Calculated properties

[r2SCAN meta-GGA] Pd5Au2Ga (I4/mmm): formation energy = -0.29 eV/atom
[r2SCAN meta-GGA] Pd3Pt2Ag (P4/mmm): elastic constant (C11) = 295 GPa, elastic constant (C12) = 114 GPa, elastic constant (C13) = 164 GPa, elastic constant (C33) = 227 GPa, elastic constant (C44) = 77.0 GPa, elastic constant (C66) = 31.4 GPa
[r2SCAN+rVV10] Na3Nd2HoSe6 (C2/m): distance to the next valence band = 0.00 eV
[HSE06 hybrid DFT] MgCd2MnTe4 (Pmm2): calculated band gap = 2.36 eV
[r2SCAN+rVV10 shifted to the HSE06 gap] Rb5PTe (P4/mmm): calculated onset above band gap = 0.30 eV, onset of direct absorption at 10 per μm = 2.30 eV, direct absorption at 589 nm = 7.2 per μm, efficiency of an ideal solar cell 0.5 μm thick by direct absorption = 18.1 %
[r2SCAN+U+rVV10] MnInSnCl5 (C2/c): formation energy = -1.20 eV/atom
[HSE06 hybrid DFT] K3PdO2 (Pnnm): sizes of the largest moments within atomic spheres (Pd) = 0.51 μB, sizes of the largest moments within atomic spheres (O) = 0.21 μB
[r2SCAN meta-GGA] NbMn4Ir (F-43m): interband ε2 (0.5 eV) = 61, interband ε2 (0.75 eV) = 46, interband ε2 (1 eV) = 48, interband ε2 (1.25 eV) = 45, interband ε2 (1.5 eV) = 44, interband ε2 (2 eV) = 33
[r2SCAN meta-GGA] W3Ru3Pt2 (Pmmm): mean Bader charge (W) = 0.88 e, mean Bader charge (Ru) = -0.20 e, mean Bader charge (Pt) = -1.01 e
[r2SCAN+rVV10] TlBiOSe (P4/nmm): energy above hull = 24 meV/atom, cohesive energy = 3.44 eV/atom, density = 9.32 g/cm³, formation energy with spin-orbit coupling = -0.696 eV/atom
[r2SCAN meta-GGA] Pd3AuSb8 (R-3): mean Bader charge (Pd) = -0.53 e, mean Bader charge (Au) = -0.70 e, mean Bader charge (Sb) = 0.29 e
[r2SCAN meta-GGA] K3VO2S2 (P21/c): electrons per atom (filled shells, K 3p) = 6.0, band centre from the valence band top (filled shells, K 3p) = -12.38 eV, electrons per atom (filled shells, V 3d) = 3.3, band centre from the valence band top (filled shells, V 3d) = -2.85 eV, electrons per atom (filled shells, O 2p) = 4.8, band centre from the valence band top (filled shells, O 2p) = -2.61 eV